Simulation summary

Formula & Symmetry & System & Method & Calculated E_g of the Na-free host [eV] \\
\hline
Na₃Ni₂(SO₄)₂F₃ & Fmm2 & element: Na & r2SCAN & 0.00 \\
Na2SrMnV2O8 & P21/c & - & r2SCAN & 2.31 \\
O3-NaTiO₂ & - & element: Na & r2SCAN & 2.91 \\
Na₂Co₅O₁₀ & P1̄ & element: Na & r2SCAN+U & 1.37 \\